Relaxed structures from a DFT study of these cases:
- MoO2Cl2 adsorbed on a full inhibitor layer of butanethiol (bound by BuSH → C4H9S* + ½ H2; 5.6 per nm²) on bare Cu(110)
- the reaction MoO2Cl2 → MoO2Cl* + Cl* at a full inhibitor layer of butanethiol (bound by BuSH → C4H9S* + ½ H2; 5.6 per nm²) on bare Cu(110)
- the reaction [C4H9S]* + MoO2Cl2 → Cl* + [C4H9S]MoO2Cl at a full inhibitor layer of butanethiol (bound by BuSH → C4H9S* + ½ H2; 5.6 per nm²) on bare Cu(110)
- MoO2Cl2 adsorbed on a full inhibitor layer of butanethiol (bound by BuSH → C4H9S* + ½ H2; 5.6 per nm²), less one molecule per cell, on bare Cu(110)
- the reaction [C4H9S]* + MoO2Cl2 → Cl* + [C4H9S]MoO2Cl at a full inhibitor layer of butanethiol (bound by BuSH → C4H9S* + ½ H2; 5.6 per nm²), less one molecule per cell, on bare Cu(110)
- the reaction MoO2Cl2 → MoO2Cl2* (between the inhibitors) at a full inhibitor layer of butanethiol (bound by BuSH → C4H9S* + ½ H2; 5.6 per nm²), less one molecule per cell, on bare Cu(110)

They can include metastable forms and reference structures, such as a clean host or a free molecule. Learned potentials proposed many of the starting structures, and made any amorphous part.

A slab (C24Cl2Cu72H54MoO2S6), relaxed in r2SCAN+rVV10 with the first 24 atoms held:
161
Lattice="10.07 0 0 0 10.6809 0 0 0 30" pbc="T T F"
Cu 1.259 1.78 6
Cu 3.776 1.78 6
Cu 6.294 1.78 6
Cu 8.811 1.78 6
Cu 1.259 5.34 6
Cu 3.776 5.34 6
Cu 6.294 5.34 6
Cu 8.811 5.34 6
Cu 1.259 8.901 6
Cu 3.776 8.901 6
Cu 6.294 8.901 6
Cu 8.811 8.901 6
Cu 0 0 7.259
Cu 2.518 0 7.259
Cu 5.035 0 7.259
Cu 7.552 0 7.259
Cu 0 3.56 7.259
Cu 2.518 3.56 7.259
Cu 5.035 3.56 7.259
Cu 7.552 3.56 7.259
Cu 0 7.121 7.259
Cu 2.518 7.121 7.259
Cu 5.035 7.121 7.259
Cu 7.552 7.121 7.259
Cu 1.257 1.773 8.493
Cu 3.781 1.771 8.478
Cu 6.292 1.772 8.493
Cu 8.815 1.771 8.478
Cu 1.268 5.346 8.485
Cu 6.303 5.347 8.486
Cu 3.77 5.355 8.501
Cu 8.805 5.355 8.501
Cu 1.252 8.901 8.524
Cu 3.781 8.894 8.495
Cu 6.287 8.902 8.528
Cu 8.815 8.894 8.495
Cu 0.004 3.558 9.744
Cu 5.039 3.558 9.742
Cu 2.525 3.565 9.785
Cu 7.56 3.565 9.785
Cu 0.004 7.134 9.792
Cu 2.507 7.127 9.795
Cu 5.041 7.135 9.794
Cu 7.542 7.129 9.797
Cu 2.514 10.665 9.76
Cu 5.033 10.664 9.813
Cu 7.549 10.664 9.763
Cu 10.068 10.665 9.809
Cu 3.766 1.795 10.943
Cu 8.801 1.794 10.943
Cu 1.286 1.79 11.004
Cu 6.323 1.793 11.003
Cu 1.228 5.303 10.977
Cu 3.829 5.33 11.01
Cu 6.264 5.301 10.977
Cu 8.863 5.33 11.012
Cu 3.741 8.881 11.032
Cu 8.775 8.884 11.033
Cu 1.269 8.924 11.118
Cu 6.303 8.929 11.133
Cu 2.546 0.058 12.178
Cu 7.582 0.065 12.186
Cu 0.033 3.495 12.234
Cu 5.066 3.495 12.23
Cu 2.556 3.619 12.33
Cu 7.592 3.617 12.331
Cu 2.549 6.99 12.254
Cu 7.585 6.994 12.255
Cu 0.034 7.12 12.277
Cu 5.071 7.113 12.279
Cu 0.002 0.07 12.365
Cu 5.037 0.085 12.371
S 4.257 1.923 13.649
S 9.307 1.911 13.646
S 0.058 8.862 13.704
S 5.133 8.868 13.69
S 2.138 5.345 13.758
S 7.19 5.349 13.756
H 2.378 8.484 14.345
H 7.435 8.49 14.399
H 4.373 4.997 14.639
H 9.424 5.032 14.659
C 1.507 8.917 14.847
H 1.265 1.604 14.919
H 6.299 1.649 14.906
C 6.545 8.9 14.883
H 1.726 9.976 15.024
C 3.446 5.396 15.06
C 8.482 5.398 15.076
H 6.746 9.955 15.098
C 0.259 1.934 15.193
C 5.291 1.972 15.185
H 3.613 6.453 15.282
H 8.62 6.452 15.332
H 0.326 2.978 15.505
H 5.35 3.019 15.487
H 9.581 0.045 15.891
H 4.588 0.078 15.915
H 1.002 7.14 15.932
H 6.046 7.08 15.897
H 7.895 3.541 15.967
H 2.856 3.578 16.035
C 6.19 8.139 16.146
C 1.199 8.198 16.145
C 4.698 1.106 16.279
C 9.711 1.065 16.271
C 2.997 4.635 16.293
C 8.023 4.587 16.272
H 8.705 1.437 16.501
H 3.687 1.46 16.515
H 5.229 8.503 16.523
H 7.031 4.938 16.578
H 2.014 5.008 16.607
H 0.277 8.606 16.575
H 3.243 7.902 16.731
H 8.209 7.926 16.876
H 9.962 4.305 17.177
H 4.955 4.382 17.158
C 2.33 8.325 17.16
C 7.24 8.285 17.242
H 1.479 0.65 17.306
H 6.563 0.775 17.297
H 2.544 9.386 17.334
C 0.484 1.047 17.544
C 5.555 1.128 17.543
C 8.968 4.663 17.468
C 3.973 4.763 17.459
H 7.381 9.348 17.469
H 4.12 5.823 17.693
H 9.101 5.709 17.769
H 0.643 2.075 17.89
H 5.672 2.162 17.886
H 8.277 2.806 18.342
H 6.768 6.464 18.328
H 1.78 6.58 18.326
H 4.85 9.919 18.335
H 9.753 9.869 18.339
H 3.332 2.963 18.483
C 6.858 7.537 18.512
C 2.004 7.638 18.477
C 8.447 3.843 18.64
C 9.92 0.22 18.655
C 4.967 0.275 18.658
C 3.488 4.023 18.699
H 8.95 0.632 18.947
H 5.895 7.883 18.898
H 3.98 0.641 18.953
H 7.494 4.239 19.002
H 1.131 8.091 18.951
H 2.54 4.432 19.057
H 2.835 7.701 19.185
H 7.599 7.687 19.298
H 0.477 0.192 19.547
H 5.603 0.279 19.545
H 9.147 3.845 19.476
H 4.208 4.094 19.516
O 0.564 5.591 20.57
O 9.564 8.116 20.861
Mo 9.731 6.598 21.582
Cl 7.68 5.694 21.905
Cl 0.69 6.801 23.585

A slab (C24Cl2Cu72H54MoO2S6), relaxed in r2SCAN+rVV10 with the first 24 atoms held:
161
Lattice="10.07 0 0 0 10.6809 0 0 0 30" pbc="T T F"
Cu 1.259 1.78 6
Cu 3.776 1.78 6
Cu 6.294 1.78 6
Cu 8.811 1.78 6
Cu 1.259 5.34 6
Cu 3.776 5.34 6
Cu 6.294 5.34 6
Cu 8.811 5.34 6
Cu 1.259 8.901 6
Cu 3.776 8.901 6
Cu 6.294 8.901 6
Cu 8.811 8.901 6
Cu 0 0 7.259
Cu 2.518 0 7.259
Cu 5.035 0 7.259
Cu 7.552 0 7.259
Cu 0 3.56 7.259
Cu 2.518 3.56 7.259
Cu 5.035 3.56 7.259
Cu 7.552 3.56 7.259
Cu 0 7.121 7.259
Cu 2.518 7.121 7.259
Cu 5.035 7.121 7.259
Cu 7.552 7.121 7.259
Cu 1.256 1.772 8.49
Cu 3.779 1.772 8.477
Cu 6.291 1.771 8.49
Cu 8.814 1.772 8.477
Cu 1.268 5.348 8.485
Cu 6.303 5.348 8.485
Cu 3.77 5.356 8.502
Cu 8.805 5.356 8.502
Cu 1.252 8.901 8.523
Cu 3.78 8.892 8.497
Cu 6.287 8.901 8.523
Cu 8.815 8.892 8.497
Cu 0.002 3.559 9.74
Cu 5.037 3.559 9.74
Cu 2.521 3.567 9.781
Cu 7.555 3.567 9.781
Cu 0.006 7.134 9.795
Cu 2.507 7.128 9.794
Cu 5.041 7.135 9.796
Cu 7.542 7.128 9.793
Cu -0.001 10.664 9.801
Cu 2.514 10.663 9.763
Cu 5.034 10.664 9.804
Cu 7.55 10.663 9.762
Cu 3.763 1.792 10.937
Cu 8.798 1.792 10.937
Cu 1.282 1.789 10.997
Cu 6.318 1.789 10.997
Cu 1.223 5.303 10.98
Cu 3.824 5.33 11.012
Cu 6.258 5.304 10.981
Cu 8.858 5.33 11.012
Cu 3.739 8.886 11.028
Cu 8.775 8.887 11.025
Cu 1.271 8.927 11.113
Cu 6.305 8.927 11.113
Cu 2.543 0.069 12.188
Cu 7.575 0.068 12.188
Cu 0.023 3.49 12.231
Cu 5.058 3.488 12.231
Cu 7.578 7.001 12.247
Cu 2.552 3.61 12.332
Cu 7.588 3.608 12.33
Cu 2.542 6.995 12.25
Cu 0.028 7.129 12.281
Cu 5.063 7.132 12.284
Cu 5.035 0.069 12.359
Cu 10.068 0.065 12.354
S 4.238 1.91 13.641
S 9.291 1.906 13.64
S 7.181 5.35 13.745
S 0.058 8.869 13.709
S 5.112 8.873 13.714
S 2.138 5.345 13.754
H 2.374 8.501 14.375
H 7.421 8.504 14.412
H 4.37 5.018 14.655
H 9.411 5.025 14.657
H 1.262 1.631 14.895
H 6.272 1.631 14.907
C 1.491 8.911 14.873
C 6.528 8.902 14.902
C 3.43 5.395 15.071
C 8.465 5.384 15.072
H 1.692 9.967 15.083
H 6.72 9.955 15.131
C 0.253 1.948 15.176
C 5.263 1.951 15.184
H 3.578 6.45 15.314
H 8.599 6.434 15.343
H 0.311 2.995 15.483
H 5.322 2.998 15.491
H 9.635 0.049 15.912
H 4.555 0.056 15.91
H 7.879 3.514 15.933
H 1.01 7.095 15.907
H 6.039 7.067 15.897
H 2.855 3.552 16.007
C 1.161 8.155 16.146
C 6.18 8.124 16.157
C 4.668 1.084 16.276
C 9.736 1.08 16.272
C 2.976 4.606 16.285
C 7.994 4.557 16.252
H 3.658 1.439 16.511
H 8.721 1.423 16.503
H 6.992 4.896 16.544
H 0.207 8.522 16.542
H 5.217 8.479 16.54
H 1.983 4.957 16.589
H 3.192 7.937 16.824
H 8.198 7.902 16.882
H 9.918 4.285 17.193
H 4.923 4.36 17.177
C 2.237 8.305 17.216
H 6.533 0.747 17.293
H 1.533 0.766 17.289
C 7.232 8.259 17.255
H 2.389 9.369 17.43
C 0.522 1.113 17.535
C 5.524 1.101 17.539
C 8.914 4.627 17.467
C 3.933 4.73 17.468
H 7.374 9.319 17.493
H 4.067 5.789 17.716
H 9.031 5.669 17.788
H 0.632 2.15 17.874
H 5.643 2.134 17.884
H 8.217 2.753 18.3
H 6.723 6.431 18.311
H 1.718 6.501 18.306
H 4.818 9.891 18.332
H 9.905 9.902 18.345
H 3.294 2.912 18.462
C 6.847 7.497 18.516
C 1.876 7.564 18.494
C 8.375 3.786 18.616
C 4.935 0.248 18.654
C 10.015 0.262 18.657
C 3.436 3.971 18.692
H 3.947 0.614 18.947
H 5.903 7.865 18.926
H 0.952 7.956 18.925
H 9.026 0.621 18.955
H 7.413 4.172 18.964
H 2.477 4.366 19.039
H 7.606 7.605 19.293
H 2.656 7.654 19.255
H 0.582 0.277 19.543
H 5.568 0.254 19.543
H 9.058 3.782 19.465
H 4.142 4.041 19.522
O 0.37 5.607 20.518
Cl 9.508 8.588 21.423
Mo 9.61 6.351 21.789
Cl 7.493 5.55 21.878
O 0.342 6.038 23.233

A slab (C24Cl2Cu72H54MoO2S6), relaxed in r2SCAN+rVV10 with the first 24 atoms held:
161
Lattice="10.07 0 0 0 10.6809 0 0 0 30" pbc="T T F"
Cu 1.259 1.78 6
Cu 3.776 1.78 6
Cu 6.294 1.78 6
Cu 8.811 1.78 6
Cu 1.259 5.34 6
Cu 3.776 5.34 6
Cu 6.294 5.34 6
Cu 8.811 5.34 6
Cu 1.259 8.901 6
Cu 3.776 8.901 6
Cu 6.294 8.901 6
Cu 8.811 8.901 6
Cu 0 0 7.259
Cu 2.518 0 7.259
Cu 5.035 0 7.259
Cu 7.552 0 7.259
Cu 0 3.56 7.259
Cu 2.518 3.56 7.259
Cu 5.035 3.56 7.259
Cu 7.552 3.56 7.259
Cu 0 7.121 7.259
Cu 2.518 7.121 7.259
Cu 5.035 7.121 7.259
Cu 7.552 7.121 7.259
Cu 1.257 1.784 8.489
Cu 3.779 1.782 8.496
Cu 6.298 1.784 8.527
Cu 8.81 1.796 8.493
Cu 1.249 5.334 8.525
Cu 3.78 5.324 8.475
Cu 6.296 5.325 8.479
Cu 8.811 5.341 8.511
Cu 1.252 8.904 8.516
Cu 3.777 8.894 8.488
Cu 6.295 8.906 8.488
Cu 8.815 8.908 8.486
Cu 2.523 0.002 9.78
Cu 5.047 0.014 9.775
Cu 7.562 0.028 9.78
Cu 10.058 0.009 9.791
Cu 5.037 3.523 9.785
Cu 2.504 3.558 9.772
Cu 7.551 3.555 9.817
Cu 10.055 3.584 9.815
Cu 0.007 7.118 9.801
Cu 2.516 7.092 9.757
Cu 5.04 7.095 9.763
Cu 7.559 7.123 9.767
Cu 1.211 1.769 10.947
Cu 6.304 5.324 10.941
Cu 3.763 1.734 11.015
Cu 8.8 1.805 11.007
Cu 3.761 5.289 10.986
Cu 8.808 5.378 11.03
Cu 1.319 8.897 10.987
Cu 3.801 8.9 10.958
Cu 6.301 8.899 10.951
Cu 8.825 8.908 10.952
Cu 1.261 5.348 11.108
Cu 6.3 1.774 11.154
Cu 2.518 3.492 12.24
Cu 5.006 3.591 12.226
Cu 2.596 7.043 12.225
Cu 4.975 10.596 12.244
Cu 2.396 0.014 12.337
Cu 5.112 6.987 12.282
Cu 7.619 7.241 12.292
Cu 0.072 7.279 12.338
Cu 7.566 10.67 12.263
Cu 0.038 3.537 12.368
Cu 7.572 3.632 12.432
Cu 9.967 0.979 13.043
S 0.555 9.451 13.25
S 6.75 5.59 13.538
S 0.299 5.468 13.643
S 3.855 8.298 13.59
S 1.94 1.926 13.783
Cl 7.344 9.069 13.865
O 4.776 0.34 14.101
Mo 5.842 1.731 14.116
S 8.281 2.094 14.075
O 4.935 3.233 14.122
H 2.381 4.862 14.72
H 2.123 6.592 14.688
C 1.64 5.641 14.905
H 5.572 7.564 15.03
C 1.021 9.257 15.018
H 1.756 8.456 15.073
C 4.526 7.769 15.226
H 8.324 5.399 15.307
C 7.312 5.811 15.297
H 1.536 10.186 15.271
H 3.199 3.141 15.371
H 9.693 3.408 15.418
C 2.362 2.46 15.517
H 4.033 6.826 15.466
H 7.401 6.889 15.456
H 9.44 8.045 15.641
C 8.877 2.739 15.689
H 1.499 3.033 15.849
H 9.137 9.754 15.762
C 9.906 8.996 15.92
H 4.843 9.727 16.046
H 8.058 3.339 16.073
H 6.262 4.097 16.08
H 3.641 0.904 16.285
C 6.418 5.149 16.326
C 1.124 5.625 16.335
H 5.422 5.596 16.306
C 4.436 8.766 16.366
H 0.198 1.298 16.47
Cl 6.129 1.506 16.476
H 0.357 6.395 16.458
C 2.749 1.454 16.579
H 0.629 4.676 16.56
H 8.584 0.872 16.711
C 9.287 1.704 16.719
H 3.399 8.939 16.678
H 1.963 0.719 16.766
H 3.046 5.124 17.164
H 2.686 6.838 17.175
H 6.287 8.068 17.152
C 2.246 5.851 17.345
C 0.243 8.979 17.389
C 5.267 8.214 17.523
H 1.088 8.299 17.539
H 3.755 3.016 17.654
H 8.009 4.838 17.749
C 6.997 5.26 17.735
H 0.603 9.971 17.675
H 4.896 7.22 17.796
C 3.002 2.249 17.863
H 7.109 6.312 18.004
C 9.281 2.339 18.109
H 2.082 2.783 18.125
H 9.921 3.23 18.11
H 8.845 7.548 18.076
H 8.288 9.219 18.122
H 8.265 2.694 18.306
C 9.155 8.573 18.288
H 6.009 3.5 18.532
H 5.751 10.064 18.527
C 6.127 4.56 18.77
H 5.126 5.001 18.798
C 1.773 5.751 18.789
C 5.314 9.091 18.76
H 4.473 1.032 18.862
C 3.469 1.411 19.04
H 1.388 4.753 19.012
H 0.971 6.465 18.99
H 0.656 1.042 19.088
H 2.815 0.551 19.207
C 9.706 1.402 19.228
H 4.315 9.26 19.168
H 9.047 0.533 19.276
H 9.42 8.631 19.347
H 2.587 5.956 19.488
H 5.92 8.628 19.542
H 6.553 4.64 19.773
H 3.486 2.001 19.959
H 9.664 1.905 20.197

A slab (C24Cl2Cu72H54MoO2S6), relaxed in r2SCAN+rVV10 with the first 24 atoms held:
161
Lattice="10.07 0 0 0 10.6809 0 0 0 30" pbc="T T F"
Cu 1.259 1.78 6
Cu 3.776 1.78 6
Cu 6.294 1.78 6
Cu 8.811 1.78 6
Cu 1.259 5.34 6
Cu 3.776 5.34 6
Cu 6.294 5.34 6
Cu 8.811 5.34 6
Cu 1.259 8.901 6
Cu 3.776 8.901 6
Cu 6.294 8.901 6
Cu 8.811 8.901 6
Cu 0 0 7.259
Cu 2.518 0 7.259
Cu 5.035 0 7.259
Cu 7.552 0 7.259
Cu 0 3.56 7.259
Cu 2.518 3.56 7.259
Cu 5.035 3.56 7.259
Cu 7.552 3.56 7.259
Cu 0 7.121 7.259
Cu 2.518 7.121 7.259
Cu 5.035 7.121 7.259
Cu 7.552 7.121 7.259
Cu 1.265 1.782 8.495
Cu 3.784 1.772 8.521
Cu 6.279 1.769 8.523
Cu 8.808 1.766 8.487
Cu 1.265 5.337 8.485
Cu 3.782 5.347 8.477
Cu 6.292 5.343 8.496
Cu 8.8 5.331 8.486
Cu 1.268 8.907 8.501
Cu 3.775 8.915 8.5
Cu 6.293 8.907 8.509
Cu 8.807 8.911 8.483
Cu 0 7.123 9.714
Cu 7.527 0.006 9.803
Cu 7.536 3.539 9.757
Cu 10.058 3.548 9.761
Cu 2.531 3.561 9.788
Cu 5.039 3.551 9.81
Cu 2.521 7.138 9.789
Cu 7.559 7.127 9.793
Cu 5.03 7.153 9.778
Cu 0.009 10.68 9.762
Cu 2.533 10.671 9.823
Cu 5.041 10.669 9.838
Cu 3.779 5.358 10.935
Cu 8.8 8.892 10.946
Cu 1.289 1.758 10.975
Cu 3.77 1.774 11.042
Cu 8.771 1.78 11.007
Cu 1.245 5.347 10.969
Cu 6.286 5.384 10.959
Cu 8.815 5.356 10.984
Cu 1.28 8.899 11.034
Cu 3.78 8.898 11.044
Cu 6.284 1.791 11.116
Cu 6.3 8.851 11.051
Cu 0.001 7.129 12.108
Cu 0.011 0 12.184
Cu 7.575 3.625 12.187
Cu 10.042 3.578 12.214
Cu 2.541 3.701 12.338
Cu 7.554 10.585 12.302
Cu 5.057 3.693 12.368
Cu 2.425 7.12 12.382
Cu 4.971 7.051 12.359
Cu 5.051 10.641 12.406
Cu 2.503 10.653 12.381
Cu 7.54 7.041 12.482
S 3.703 5.479 13.507
S 1.267 2.353 13.559
S 6.05 8.728 13.581
S 4.913 1.842 13.661
O 9.2 7.594 13.746
S 7.242 5.069 13.815
Cl 8.926 0.122 14.089
S 2.566 9.399 14.297
H 7.152 2.192 14.498
H 9.53 5.096 14.597
Mo 0.688 7.891 14.604
C 6.234 1.799 14.936
C 8.588 4.771 15.039
H 6.401 0.744 15.143
O 1.303 6.413 15.118
H 7.791 8.278 15.148
H 8.637 3.687 15.17
C 1.473 2.779 15.338
H 5.226 5.754 15.26
C 4.141 5.869 15.272
H 3.894 6.93 15.346
C 6.83 8.761 15.288
H 1.207 3.832 15.437
H 2.546 2.686 15.51
H 7.042 9.814 15.458
H 4.373 10.311 15.491
H 3.006 0.724 15.55
C 3.302 10.37 15.705
H 0.805 0.847 16.034
H 5.833 3.602 16.026
H 9.687 2.103 16.181
C 5.861 2.523 16.211
H 8.355 6.551 16.217
C 0.686 1.902 16.29
H 3.764 4.025 16.313
C 3.523 5.082 16.405
H 2.442 5.178 16.39
C 8.331 5.469 16.364
H 6.053 7.094 16.394
H 4.854 2.224 16.519
C 6.097 8.177 16.475
H 5.068 8.534 16.53
Cl 0.035 8.887 16.612
H 7.325 5.217 16.723
H 7.841 2.554 17.027
H 0.287 5.315 17.047
C 3.011 9.923 17.124
H 3.081 8.832 17.216
C 6.85 2.203 17.326
H 6.939 1.115 17.425
C 9.358 5.068 17.418
H 1.984 10.171 17.382
H 9.325 3.982 17.535
C 1.129 2.144 17.731
C 4.046 5.602 17.74
H 7.885 8.197 17.661
H 2.157 1.791 17.848
H 5.131 5.462 17.783
H 3.88 6.682 17.798
C 6.856 8.543 17.754
H 6.93 9.634 17.833
H 3.978 0.985 17.938
H 1.166 3.218 17.931
H 4.97 10.237 17.98
C 3.948 10.589 18.13
H 0.171 0.385 18.574
H 6.382 3.898 18.598
C 0.225 1.462 18.749
H 9.277 1.851 18.684
C 6.469 2.812 18.668
H 9.245 6.807 18.71
C 9.142 5.723 18.774
H 3.517 3.839 18.89
C 3.388 4.923 18.931
H 2.315 5.128 18.947
H 5.508 2.426 19.015
H 6.286 6.879 19.02
C 6.246 7.969 19.024
H 5.201 8.258 19.141
H 8.15 5.498 19.17
H 7.213 2.589 19.435
H 9.874 5.362 19.502
C 3.503 10.351 19.567
H 2.543 0.153 19.759
H 0.577 1.625 19.77
H 3.373 9.285 19.768
H 3.811 5.276 19.874
H 6.79 8.314 19.906
H 4.229 0.059 20.283

A slab (C20ClCu72H45S5), relaxed in r2SCAN+rVV10 with the first 24 atoms held:
143
Lattice="10.07 0 0 0 10.6809 0 0 0 30" pbc="T T F"
Cu 1.259 1.78 6
Cu 3.776 1.78 6
Cu 6.294 1.78 6
Cu 8.811 1.78 6
Cu 1.259 5.34 6
Cu 3.776 5.34 6
Cu 6.294 5.34 6
Cu 8.811 5.34 6
Cu 1.259 8.901 6
Cu 3.776 8.901 6
Cu 6.294 8.901 6
Cu 8.811 8.901 6
Cu 0 0 7.259
Cu 2.518 0 7.259
Cu 5.035 0 7.259
Cu 7.552 0 7.259
Cu 0 3.56 7.259
Cu 2.518 3.56 7.259
Cu 5.035 3.56 7.259
Cu 7.552 3.56 7.259
Cu 0 7.121 7.259
Cu 2.518 7.121 7.259
Cu 5.035 7.121 7.259
Cu 7.552 7.121 7.259
Cu 1.262 1.774 8.469
Cu 3.783 1.777 8.494
Cu 6.292 1.772 8.54
Cu 8.805 1.767 8.496
Cu 1.267 5.342 8.494
Cu 3.779 5.332 8.484
Cu 6.294 5.342 8.486
Cu 8.8 5.333 8.493
Cu 1.26 8.902 8.497
Cu 3.785 8.909 8.488
Cu 6.289 8.912 8.502
Cu 8.808 8.918 8.493
Cu 10.063 3.552 9.728
Cu 0.01 7.123 9.735
Cu 5.048 0.011 9.829
Cu 7.527 0.007 9.805
Cu 5.056 3.535 9.796
Cu 7.532 3.544 9.795
Cu 2.53 3.56 9.799
Cu 2.524 7.12 9.777
Cu 5.025 7.148 9.771
Cu 7.562 7.131 9.766
Cu 2.525 10.672 9.757
Cu 10.06 10.668 9.806
Cu 1.236 1.78 10.906
Cu 3.808 5.331 10.946
Cu 6.263 5.39 10.946
Cu 3.782 1.788 10.982
Cu 8.765 1.787 11.031
Cu 1.264 5.288 11.012
Cu 8.857 5.339 10.971
Cu 6.312 8.849 11.033
Cu 3.748 8.93 11.002
Cu 8.832 8.87 11.003
Cu 1.283 8.904 11.058
Cu 6.293 1.797 11.236
Cu 0.042 7.109 12.138
Cu 2.531 0.065 12.236
Cu 10.032 3.51 12.153
Cu 7.607 10.596 12.236
Cu 0.044 0.064 12.34
Cu 7.559 3.744 12.276
Cu 7.596 7.033 12.268
Cu 2.503 7.064 12.253
Cu 5.033 7.163 12.327
Cu 2.42 3.412 12.428
Cu 4.988 3.688 12.356
Cu 5.048 10.595 12.374
S 3.434 5.24 13.423
S 1.506 1.586 13.614
S 5.48 1.851 13.619
S 7.462 5.413 13.839
S 4.459 8.869 13.772
Cl 8.798 9.722 13.998
H 9.797 5.881 14.344
H 7.715 2.437 14.365
C 6.881 1.889 14.82
H 6.555 9.372 14.847
H 7.209 0.858 14.947
H 9.309 4.27 14.879
C 9.003 5.323 14.855
H 1.974 9.756 15.075
C 3.817 5.447 15.217
C 5.538 9.26 15.219
C 2.101 1.202 15.327
H 3.191 1.282 15.285
H 4.906 5.496 15.285
H 3.405 6.422 15.483
H 5.187 10.238 15.563
H 3.701 3.387 15.742
C 1.663 10.515 15.803
H 2.175 4.245 15.882
H 0.572 10.47 15.855
H 1.713 1.992 15.972
H 6.198 3.545 16.009
H 5.905 7.292 15.979
C 6.48 2.495 16.148
C 3.252 4.331 16.06
H 8.531 6.915 16.216
C 8.774 5.847 16.26
C 5.506 8.245 16.341
H 5.593 1.976 16.534
H 7.901 5.344 16.694
H 0.777 6.156 16.731
H 4.476 8.061 16.667
H 8.495 2.908 16.783
H 2.163 8.038 16.908
H 0.185 4.555 17.124
H 3.355 10.243 17.113
C 7.612 2.384 17.167
C 9.991 5.619 17.152
H 7.369 8.883 17.208
C 2.261 10.181 17.167
H 7.902 1.331 17.265
C 3.521 4.563 17.544
C 6.335 8.719 17.532
C 1.84 8.794 17.629
H 4.598 4.693 17.699
H 0.753 8.727 17.705
H 1.945 0.25 17.902
H 3.053 5.505 17.856
H 5.964 9.696 17.868
H 3.481 2.473 18.119
H 1.932 3.294 18.305
C 3.013 3.418 18.41
H 6.672 6.751 18.37
C 7.223 2.943 18.529
H 6.946 3.998 18.457
C 9.762 6.045 18.595
H 2.264 8.536 18.602
H 9.463 7.094 18.654
C 6.293 7.726 18.685
H 6.364 2.407 18.939
H 5.268 7.584 19.038
H 8.968 5.452 19.055
H 8.042 2.861 19.246
H 0.595 5.921 19.195
H 3.226 3.587 19.467
H 6.896 8.06 19.532

A molecule (C4ClH9MoO2S), relaxed in r2SCAN+rVV10:
18
C4ClH9MoO2S
C -0.269 -0.986 2.287
C 0.581 -0.234 1.273
C 0.427 -0.797 -0.132
C 1.275 -0.108 -1.188
S 0.948 1.695 -1.404
H -1.327 -0.926 2.025
H 0.005 -2.043 2.327
H -0.151 -0.573 3.289
H 1.637 -0.276 1.562
H 0.304 0.824 1.272
H 0.712 -1.856 -0.136
H -0.628 -0.776 -0.431
H 1.147 -0.565 -2.169
H 2.334 -0.144 -0.921
Mo -1.287 1.695 -1.923
O -1.568 3.112 -2.788
O -1.576 0.346 -2.894
Cl -2.566 1.612 -0.047
